DFT results

Crystal & Symmetry & System & Functional & Remark & Result \\
\hline
AlZnZr$_{2}$ & - & (100) film, thickness ≈ 11 Å, indexed as {110} in the underlying tetragonal cell, Tl substituted for the outermost Al & DFT-HSE06 & - & electronic DOS in a window of about ±0.2 eV centered on the Fermi energy 0.652 states/eV per atom \\
BaGaZn(010) surface & Pnma & d$_{slab}$ = 7.3 Å & r2SCAN+D4+SOC & - & electronic DOS in a window of about ±0.2 eV centered on the Fermi energy 0.744 states/eV per atom \\
CCrGeMn$_{2}$(100) surface & I4/mcm & d$_{slab}$ = 5.2 Å & DFT-HSE06 & - & electronic DOS in a window of about ±0.2 eV centered on the Fermi energy 0.203 states/eV per atom; degree of spin polarisation around E$_{F}$ -28.30 %; largest atomic spin magnetic moment 3.161 μB \\
CMo$_{2}$(110) surface & Pbcn & d$_{slab}$ = 11.1 Å & DFT-HSE06 & - & electronic DOS in a window of about ±0.2 eV centered on the Fermi energy 0.418 states/eV per atom \\
CoFe$_{2}$Ni$_{3}$(11$\bar{2}$0) surface & P$\bar{3}$m1 & d$_{slab}$ = 3.7 Å & DFT-r2SCAN & - & electronic DOS in a window of about ±0.2 eV centered on the Fermi energy 0.799 states/eV per atom; degree of spin polarisation around E$_{F}$ -64.13 %; largest atomic spin magnetic moment 3.180 μB \\
B$_{2}$BaCo$_{2}$ & I4/mmm & - & DFT-PBEsol & - & electronic DOS in a window of about ±0.2 eV centered on the Fermi energy 0.380 states/eV per atom; modulus of rigidity (Hill average) 60.54 GPa; Young's modulus (Voigt–Reuss–Hill average) 152.7 GPa; C11 246.2 GPa; C12 71.81 GPa; C13 50.03 GPa \\
Sc4RhAu2Ag & R-3m & (10-10) surface, 6.8 Å film & HISS & - & electronic DOS in a window of about ±0.2 eV centered on the Fermi energy 0.563 states/eV per atom \\
Zr2FeSi2 & P4/mbm & (100) surface, 12.3 Å film & DFT-PBEsol & - & electronic DOS in a window of about ±0.2 eV centered on the Fermi energy 0.686 states/eV per atom \\
Al$_{3}$Pt$_{2}$Sr$_{2}$(001) surface & C2/m & d$_{slab}$ = 6.5 Å & DFT (LDA) & doubtful & electronic DOS in a window of about ±0.2 eV centered on the Fermi energy 0.844 states/eV per atom \\
MoReS$_{6}$Ti & Cm & - & HSEsol & - & electronic DOS in a window of about ±0.2 eV centered on the Fermi energy 0.111 states/eV per atom \\
V3C & Pmmn & (100) surface, 10.4 Å film & r2SCAN+D3(BJ) & - & electronic DOS in a window of about ±0.2 eV centered on the Fermi energy 1.023 states/eV per atom \\
TaV$_{5}$W$_{4}$ & P4/mmm & - & DFT-r2SCAN & - & electronic DOS in a window of about ±0.2 eV centered on the Fermi energy 0.994 states/eV per atom \\
Ba$_{2}$S$_{3}$Y & - & (10-10) film, approximately 14 Å thick, indexed in the unit cell of the ordered structure & HSE12s+SOC & - & electronic DOS in a window of about ±0.2 eV centered on the Fermi energy 0.254 states/eV per atom \\
AuInSn & F$\bar{4}$3m & - & DFT-HSE06 & - & electronic DOS in a window of about ±0.2 eV centered on the Fermi energy 0.295 states/eV per atom; average band velocity magnitude at E$_{F}$ 12.39 10⁵ m/s \\
NbNi4 & Imma & (001) surface, 12.2 Å film & DFT-HSE06 & - & electronic DOS in a window of about ±0.2 eV centered on the Fermi energy 0.423 states/eV per atom \\
Cr4AlTe8 & F-43m & (001) surface, 16.6 Å film & DFT-r2SCAN & - & electronic DOS in a window of about ±0.2 eV centered on the Fermi energy 0.241 states/eV per atom; degree of spin polarisation around E$_{F}$ 63.84 %; largest atomic spin magnetic moment 3.257 μB \\